We ran r²SCAN+rVV10 on ZrCp(NMe2)3 adsorbed on a free monolayer of MoS2 (molecularly adsorbed at 0.72 per nm²) and found that its distortion energy of the surface on adsorption is 0.00 eV, its adsorbate distortion energy is 0.05 eV, its interaction energy of adsorbate and substrate frozen in their adsorbed geometries is -0.80 eV and its ΔE_c,nl on adsorption (nonlocal dispersion term) is -0.64 eV. We ran r²SCAN + Landauer transport on the intrinsic stacking fault on (1 1 1) with displacement vector 1/6[1 1 -2] in fcc Au (remark: this method missed its lab check) and found that its specific resistance is 0.0695 fΩ m², its mean electron reflection probability is 5.55 % and its area-normalized Landauer conductance is 0.7977 ×10¹⁵ S/m². When wurtzite-type AlN with boron substituted on 8.33% and lanthanum on 8.33% of the cation sites (fully relaxed, single Al40B4La4N48 SQS) is calculated with DFT-HSE06 (remark: the same calculation in r2SCAN+rVV10 missed its lab check), the kt2 (electromechanical coupling) is 8.1 %. We ran ωB97X-D3(BJ) on gaseous PtH⁻ (singlet, anion of: platinum monohydride) and found that its Pt–H separation is 1.524 Å. When the third intermediate in the aqueous cleavage of the Ti-N bond of Ti(OH)3-NHTi(OH)3 (a cluster model of the oxidised surface of a nitride of Ti) by H2O2 (keeping its O-O bond) (3 further explicit waters, etchant at 1 mol/L, a path on which the metal first binds the new group; at this point: with the bond whole and a new group other than water on the metal) is calculated with B3LYP-D4/C-PCM, the Ti–N distance to the leaving group is 2.182 Å. We ran DFT-HSE06 on a Cr(i) center in zirconium oxide in P42/nmc, no. 137 (each chemical potential set to the energy per atom of the pure element) (remark: a lower state may be missing; an unsure finite-size correction; a hybrid suits this metal reservoir poorly; not checked against measurements) and found that its ΔE_f(q = +5) with the Fermi energy at the VBM is -11.50 eV. We ran DFT-PBEsol on Mo self-diffusion along the Σ7 (321)[-111] symmetric tilt grain boundary in bcc Mo (remark: the same calculation in r2SCAN missed its lab check) and found that its activation enthalpy of diffusion in the [-111] direction, including any defect formation enthalpy is 2.24 eV, its activation enthalpy of diffusion in the [1-45] direction, including any defect formation enthalpy is 3.18 eV and its activation energy difference relative to bulk diffusion, along the easiest direction is -1.98 eV. When the gas-phase reaction AuMe3(OH2) → AuMe3 + H2O is calculated with PBE0-D3(BJ) (remark: this method missed its lab check), the enthalpy of bond dissociation at 298 K is 60.2 kJ mol⁻¹ and the entropy of reaction, ΔS_rxn (T = 298 K, P = 1 bar) is 138 J/(mol K). When the Σ3 (112)[1-10] symmetric tilt grain boundary in rock-salt ZrN is calculated with PBEsol + Landauer transport (remark: the same calculation in r2SCAN missed its lab check on pure metals' clean boundaries), the specific resistance is 1.47 fΩ m², the mean electron reflection probability is 62.7 % and the area-normalized Landauer conductance is 0.4263 ×10¹⁵ S/m². We ran rev-vdW-DF2 on the dissociation of adsorbed CH3CHCHC into adsorbed CH3CCHC and H on Ni(111) (remark: not checked against measurements) and found that its Δ_rE for separately adsorbed species is 0.01 eV. When S at the Σ13 (431)[-111] STGB in fcc Cu (areal solute density 1/0.98 nm⁻²) is calculated with DFT-PBEsol (remark: only its sign in r2SCAN was checked against measurements), the Rice-Wang embrittlement energy per solute atom, signed negative for embrittlers and positive for cohesion enhancers, solute at its lowest-energy site on either fracture surface is -1.35 eV. When the reaction Ni(OAc)(g) → Ni(g) + OAc(g) is calculated with PBE0-D3(BJ)//ωB97X-D3(BJ) (remark: not checked against measurements), the BDE(0 K) is 3.73 eV.